{"formula": "AlNbO₄(001) covered by tetragonal YSi₂(103)", "xc": "r2SCAN+rVV10 with HSE06 band edges", "remark": "this method failed a lab check: a barrier's change between two metals on one substrate", "φ_Bn [eV]": 0.46, "φ_Bp [eV]": 4.66}
{"formula": "TaN on an AlGaN₂(0001) substrate", "xc": "r2SCAN with HSE06 band edges", "remark": "this method failed its lab check", "φ_Bn [eV]": 1.45, "φ_Bp [eV]": 2.74}
{"formula": "MnTe(101̄2) covered by WC(112̄0)", "xc": "r2SCAN+rVV10 with HSE06 band edges", "remark": "this method failed a lab check: a barrier's change between two metals on one substrate", "φ_Bn [eV]": 0.94, "φ_Bp [eV]": 0.12}
{"formula": "PdAs₂ on a 6H-SiC(0001̄) substrate", "xc": "r2SCAN with HSE06 band edges", "remark": "this method failed its lab check", "φ_Bn [eV]": 1.02, "φ_Bp [eV]": 1.89}
{"formula": "ML WSe₂ contacted by TaSe₂", "xc": "r2SCAN+rVV10 with HSE06 band edges", "remark": "this method failed a lab check: a barrier's change between two contacts, against spectra", "φ_Bn [eV]": 1.814, "φ_Bp [eV]": -0.064}
{"formula": "interfacial Mo_Ni in NiGe(001)/Ge(001)", "case": "1.03×10¹⁴ per cm²", "xc": "DFT-r2SCAN", "remark": "the Fermi level reaches a band edge; an idealized interface; this method failed its lab check", "electron Schottky barrier height [eV]": 0.35, "Φ_Bp [eV]": 0.00}
{"formula": "CuBSe₂(101) covered by ScSb(100)", "xc": "r2SCAN+rVV10 with HSE06 band edges", "remark": "this method failed a lab check: a barrier's change between two metals on one substrate", "φ_Bn [eV]": 1.55, "φ_Bp [eV]": 0.80}
{"formula": "cubic GeTe(100) covered by RuAl(100)", "xc": "r2SCAN+rVV10 with HSE06 band edges", "remark": "this method failed a lab check: a barrier's change between two metals on one substrate", "φ_Bn [eV]": 0.00, "φ_Bp [eV]": 0.28}